Simulation summary

calcium manganese oxide (CaMnO3) (Pnma, orthorhombic); r2SCANh; site magnetic moment (max.) 2.49 Bohr magnetons; magnetization 0.00 T; energy change from FM to the most stable non-FM ordering -35 meV per magnetic atom [experimental value: ordered moment = 2.7 μB (perovskite, for Mn, 97% of Mn as Mn4+)]